Task: estimate the r2SCAN meta-GGA result for hexagonal LuScO3 [P6_3cm, no. 185].
Answer: highest polar longitudinal frequency 709 cm-1

Q: What does r2SCAN and HSE06 give for orthorhombic BaMn2O4(O2)2 [Fddd, no. 70]?
A: The highest polar longitudinal frequency is 1150 cm-1.

Q: What does r2SCAN and r2SCAN+rVV10 give for monoclinic Sn2O3 [C2/m, no. 12]?
A: The highest polar longitudinal frequency is 705 cm-1.

Q: What does r2SCAN and r2SCAN+rVV10 give for orthorhombic RbAuSe [Cmcm, no. 63]?
A: The highest polar longitudinal frequency is 243 cm-1.

Task: estimate the r2SCAN meta-GGA result for SrAg2SiSe2S2 [C2].
Answer: highest polar longitudinal frequency 532 cm-1

Task: estimate the r2SCAN meta-GGA result for Ca7H12Cl2 [P-6].
Answer: highest polar longitudinal frequency 1158 cm-1

Task: estimate the r2SCAN meta-GGA result for trigonal BiB2O4F [P3_2, no. 145].
Answer: highest polar longitudinal frequency 1164 cm-1

Q: What does r2SCAN meta-GGA give for Cu2GaAlSe4 [I-42m]?
A: The highest polar longitudinal frequency is 376 cm-1.

Task: estimate the r2SCAN meta-GGA result for Na2Ti3O7-type Li2Ti3O7.
Answer: highest polar longitudinal frequency 968 cm-1

Q: What does r2SCAN meta-GGA give for distorted perovskite CaHfS3?
A: The highest polar longitudinal frequency is 387 cm-1.

Task: estimate the r2SCAN meta-GGA result for monoclinic Sr2Hf3O8 [C2/m, no. 12].
Answer: highest polar longitudinal frequency 659 cm-1

Task: estimate the r2SCAN and HSE06 result for triclinic CuVF6 [P-1, no. 2].
Answer: highest polar longitudinal frequency 786 cm-1

Q: What does r2SCAN meta-GGA give for NaAlH4 [I41/a]?
A: The highest polar longitudinal frequency is 1795 cm-1.

Q: What does r2SCAN meta-GGA give for monoclinic ZnSbF5 [P2_1/c, no. 14]?
A: The highest polar longitudinal frequency is 571 cm-1.

Q: What does r2SCAN+U and HSE06 give for libethenite-type Co2(PO4)(OH)?
A: The highest polar longitudinal frequency is 3766 cm-1.

Q: What does r2SCAN meta-GGA give for Mg(OH)F [Pnma]?
A: The highest polar longitudinal frequency is 3830 cm-1.

Task: estimate the r2SCAN and r2SCAN+rVV10 result for orthorhombic YMgScSe4 [Imma, no. 74].
Answer: highest polar longitudinal frequency 312 cm-1

Task: estimate the r2SCAN meta-GGA result for rhombohedral Ca2ZrSnO6 [R3, no. 146].
Answer: highest polar longitudinal frequency 760 cm-1

Q: What does r2SCAN meta-GGA give for tetragonal Ta9NbO25 [I-4, no. 82]?
A: The highest polar longitudinal frequency is 1012 cm-1.

Task: estimate the r2SCAN and HSE06 result for tetragonal Ba2Fe2OS2F2 [I4/mmm, no. 139].
Answer: highest polar longitudinal frequency 475 cm-1

Q: What does r2SCAN meta-GGA give for monoclinic MgV2O6 [C2/m, no. 12]?
A: The highest polar longitudinal frequency is 1068 cm-1.

Task: estimate the r2SCAN and HSE06 result for CsO3 [P21/c].
Answer: highest polar longitudinal frequency 1081 cm-1

Task: estimate the r2SCAN and r2SCAN+rVV10 result for Pb2Fe(CN)6 [P-3].
Answer: highest polar longitudinal frequency 2112 cm-1

Q: What does r2SCAN meta-GGA give for cubic Pd2In2O7 [Fd-3m, no. 227]?
A: The highest polar longitudinal frequency is 709 cm-1.

Q: What does r2SCAN and PBEsol+U give for orthorhombic Mn2GeSe4 [Pnma, no. 62]?
A: The highest polar longitudinal frequency is 304 cm-1.

Q: What does r2SCAN meta-GGA give for monoclinic BaVF7 [P2_1/m, no. 11]?
A: The highest polar longitudinal frequency is 716 cm-1.

Q: What does r2SCAN meta-GGA give for orthorhombic Cu2ZnSiTe2Se2 [Fmm2, no. 42]?
A: The highest polar longitudinal frequency is 381 cm-1.

Q: What does r2SCAN and r2SCAN+rVV10 give for orthorhombic C4H7ClN2Na2O4S [Imma, no. 74]?
A: The highest polar longitudinal frequency is 3588 cm-1.

Q: What does r2SCAN and r2SCAN+rVV10 give for tetragonal AgGaSnS4 [I-4, no. 82]?
A: The highest polar longitudinal frequency is 380 cm-1.

Q: What does r2SCAN meta-GGA give for cubic Mg3ZnO4 [P-43m, no. 215]?
A: The highest polar longitudinal frequency is 690 cm-1.

Q: What does r2SCAN meta-GGA give for tetragonal AgCd2AlS4 [I-42m, no. 121]?
A: The highest polar longitudinal frequency is 459 cm-1.

Q: What does r2SCAN meta-GGA give for tetragonal Mg2ZnN2 [I4/mmm, no. 139]?
A: The highest polar longitudinal frequency is 823 cm-1.